First-principles data

SevenNet-0 (machine-learned potential) gives ZnMg₂Se₂Te (space group I4̄m2, No. 119) a lowest optical phonon at the zone centre (negative if imaginary) of 58.63 cm⁻¹.